## Pt3Si [Pm-3m, cubic]
DFT (r2SCAN) results
E_f: -0.3 eV atom⁻¹
expt.: Pt3Si (phase not stated): formation enthalpy = -211 kJ/mol (298 K)

## Tl3TaSe6 [C2, monoclinic]
DFT (r2SCAN) results
V/N: 33 A^3/atom

## Eu2Si [Pnma]
DFT (r2SCAN) results
magnetization M: 4.7 μ_B/atom

## CoV2O6 [I4/mmm, tetragonal]
r²SCAN+U results
min(E_non-FM) − E_FM: -14 meV per magnetic atom

## FeRh2 [I4/mmm, tetragonal]
DFT (r2SCAN) results
mass per unit volume: 10.52 g/cm3
cohesive energy E_c: 5.27 eV atom⁻¹
N(E_F): 0.561 per eV per atom

## LuCoAl [R-3m]
DFT (r2SCAN) results
E_f: -0.4 eV atom⁻¹

## Rb3Na2Gd5O10 [P-1]
DFT (r2SCAN) results
remark: the magnetic order is undecided
magnetization M: 0.3 μ_B/atom

## LiBO2 [P2_12_12_1, orthorhombic]
DFT (r2SCAN) results
B_0: 40 GPa

## Fe4BeB [P4/nbm, tetragonal], transition: Curie
PBE linear response results
θ_CW (linear response): 1228 K
spin-wave bandwidth (linear response): 648 meV
spin stiffness D from linear-response theory: 147 meV Å²

## SrCuSF [P4/nmm, tetragonal], gap: HSE06, wavelength: 589, thickness: 500
r²SCAN+rVV10 with independent particles and HSE06's gap, at 589 nm results
real part of the refractive index at 589 nm (provided the direct gap exceeds the photon energy): 2.31
optical birefringence at λ = 589 nm (provided ħω is below the direct bandgap): 0.155

## CsTlTe2 [I-4m2, tetragonal]
r²SCAN+rVV10 results
mass per unit volume: 6.04 g/cm3
energy relative to competing phases: 59 meV/atom
cohesive energy E_c: 2.68 eV atom⁻¹

## Rb3Cu2Ge2Cl13 [Pmm2, orthorhombic]
mTASK results
calculated lowest vertical gap relative to E_g at the mTASK level: 0.06 eV